crystal & space group & case & method & calculated largest energy gap near the Fermi level [eV] & calculated highest occupied to lowest unoccupied eigenvalue gap [eV] \\
\hline
AlGa₂As₃ & P3m1 & - & GGA-PBE & 0.523 & 0.523 \\
ScIn3N4 & Pm & C substituting for N (site 3 of 4), 25% C & r2SCAN+rVV10 & 0.514 & 0.000 \\